According to HSE06 hybrid DFT, an interstitial hydrogen atom in hexagonal gallium nitride has a transition level above valence band (+1/-1) of 2.81 eV and a transition level below conduction band (+1/-1) of 0.39 eV.
According to HSE06 hybrid DFT, Cl on S's site in Hf3ZrS8 in R-3m (site 6c at 0 0 0.25) has a transition level above valence band (+1/0) of 1.68 eV and a transition level below conduction band (+1/0) of 0.02 eV.
According to r2SCAN+rVV10 with HSE06 band edges, a rhenium-on-tungsten substitution in hexagonal ordered W0.5Mo0.5Se2 in P-6m2, #187 has a transition level above valence band (+1/0) of 1.06 eV and a transition level below conduction band (+1/0) of 0.35 eV.
According to r2SCAN meta-GGA, an arsenic–antimony defect pair (As_Ge–Sb_Ge) in diamond-cubic germanium in Fd-3m, #227 has a transition level above valence band (+2/0) of 0.28 eV.